Formula & Space group & Functional & Remark & Result \\
\hline
Bi$_{2}$OSe$_{2}$ & C2/m, no. 12 & HSE06 hybrid DFT & - & theoretical minimum direct energy gap 1.54 eV \\
Dy$_{2}$Se$_{3}$ (dysprosium sesquiselenide) & Pnma, no. 62 & HSE06+D3 & 4f levels left out & theoretical minimum direct energy gap 0.78 eV; theoretical E$_{gap}$ with SO coupling 0.70 eV \\